{"formula": "Y2InCu3", "sg": "P4mm", "case": "on the lattice of Y2AgCu3", "xc": "HSE06", "computed band gap [eV]": 0.00}
{"formula": "CsTlO2", "sg": "R-3m", "case": "under biaxial strain of -1.5% in the (0001) plane", "xc": "HSE06", "computed band gap [eV]": 2.25}
{"formula": "NbPtGa", "sg": "F-43m", "case": "uniaxial [001] strain of +2%", "xc": "LDA (VWN)", "computed band gap [eV]": 0.34}
{"formula": "Ta6Zn2GaAl3", "sg": "C2", "xc": "BEEF-vdW", "computed band gap [eV]": 0.00}
{"formula": "MgCdSeS", "sg": "Pmm2", "xc": "r2SCAN0", "computed band gap [eV]": 2.66}
{"formula": "HfSn3O8", "sg": "C222", "xc": "ωB97X", "computed band gap [eV]": 9.17}
{"formula": "Be2Zn3Se4Te", "sg": "R3m", "case": "-3% (11-20) biaxial strain, out-of-plane dimension fixed", "xc": "HSE06", "computed band gap [eV]": 2.71}
{"formula": "CsZnI3", "sg": "Cmc2_1", "case": "under 3 GPa pressure", "xc": "HSE06", "computed band gap [eV]": 3.90}